DFT results

Within r2SCAN, LiYCr2O8 in I-4m2 is found to have a shear modulus G of 32.5 GPa, a Young's modulus of 86.5 GPa, a Poisson's ratio ν of 0.33, a crystal density of 3.57 g/cc, a K of 83.7 GPa and a universal anisotropic index of 2.0.
Sc4Pd7Ga6 in Im-3m was studied in r2SCAN, where its shear modulus G equals 61.0 GPa, its Young's modulus equals 158 GPa, its Poisson's ratio ν equals 0.29, its crystal density equals 7.96 g/cc, its K equals 128 GPa and its universal anisotropic index equals 0.23.